DFT results

crystal  space group  system  method  result
Ta₂LaN₄  No. 63  Hf replacing La (HfLa), 1 of 6 replaced  HISS  mean density of states in a window of roughly ±0.4 eV centred on EF 0.130 states/eV per atom
Sc₄GeAsTe₂  No. 10  neutral Ge monovacancy (VGe), supercell of 32 atoms  DFT (LDA)  mean density of states in a window of roughly ±0.4 eV centred on EF 0.452 states/eV per atom
Y3ZnAl2  P-3m1  -  rSCAN  mean density of states in a window of roughly ±0.4 eV centred on EF 0.492 states/eV per atom
Nb₁₀Se₃O  No. 38  -  r²SCAN+D3(BJ)  mean density of states in a window of roughly ±0.4 eV centred on EF 0.672 states/eV per atom
PtY₂  No. 62  Pd replacing Pt (PdPt), 1 of 8 replaced  DFT-r2SCAN  mean density of states in a window of roughly ±0.4 eV centred on EF 0.900 states/eV per atom
Sc3AuO  I4/mcm  -  DFT-PBEsol  mean density of states in a window of roughly ±0.4 eV centred on EF 0.487 states/eV per atom
ordered Zr₀.₅Ti₀.₅N  No. 164  neutral Zr monovacancy (VZr) (site 1 of 2), supercell of 48 atoms  DFT-PBEsol  mean density of states in a window of roughly ±0.4 eV centred on EF 0.345 states/eV per atom
NiBa₂SbO₆  No. 139  -  DFT-HSE06  mean density of states in a window of roughly ±0.4 eV centred on EF 0.136 states/eV per atom
Sn₈IrCa₂  No. 123  neutral Sn monovacancy (VSn) (site 2 of 3), supercell of 33 atoms  DFT-HSE06  mean density of states in a window of roughly ±0.4 eV centred on EF 0.362 states/eV per atom
Co₅Fe₂Ge  No. 55  -  DFT (LDA)  mean density of states in a window of roughly ±0.4 eV centred on EF 1.030 states/eV per atom; spin polarization near the Fermi level -34.38 %; largest single-site spin moment (m_max) 2.599 μ_B
Pt₂Co₅Rh  No. 139  -  r²SCAN+rVV10  mean density of states in a window of roughly ±0.4 eV centred on EF 0.835 states/eV per atom; spin polarization near the Fermi level -66.74 %; largest single-site spin moment (m_max) 2.171 μ_B
TaW3S2Se6  P3m1  -  DFT (LDA)  mean density of states in a window of roughly ±0.4 eV centred on EF 0.203 states/eV per atom